Simulation summary

A F–vacancy defect pair (F_O–Va_O) in baddeleyite-type HfO2 (net charge -1, at one O lattice position having 4 Hf atoms 2.14 to 2.25 Å away and another having 3 Hf atoms 2.04 to 2.14 Å away) was studied in r²SCAN, where its Bader charge on a single Hf atom at 3.0 Å from the defect centre equals 2.65 e, its Bader charge on a single O atom at 3.0 Å from the defect centre equals -1.29 e, its mean QTAIM charge q(O) of 2 atoms 3.2 Å from the centre of the defect equals -1.35 e, its Bader charge on a single Hf atom at 3.5 Å from the defect centre equals 2.64 e, its Bader charge on a single Hf atom at 3.7 Å from the defect centre equals 2.28 e and its O QTAIM charge (single atom, 3.9 Å from the defect centre, lower-valued of 2 site types there) equals -1.37 e.